Crystal, Symmetry, Case, Method, Result, experimental value
PbSnCs4Cl12, "P4/mmm, tetragonal", -, HSEsol, calculated bandgap 2.78 eV, -
MgSe, P63mc, on the lattice of MgS, DFT-PBE, lowest zone-center optical phonon frequency (negative if imaginary) 28.18 cm^-1, -
MoTiN2, "P63/mmc, hexagonal", -, DFT-PBEsol, lowest zone-center optical phonon frequency (negative if imaginary) 133.2 cm^-1, -
klockmannite copper(II) selenide, -, input structure in space group P63/mmc, PBE+D3(BJ), E_f -0.06 eV atom⁻¹, "formation enthalpy = -39.5 kJ/mol (α, 298.15 K, direct synthesis calorimetry)"